DFT results

NbTaSbO7F [Amm2]
functional: SevenNet-0+D3(BJ) (machine-learned potential)
remark: doubtful: the cell and its end members may not have kept one structure
E_mix (ref. Nb2SbO7F and Ta2SbO7F, both Cmmm): -0.035 meV/atom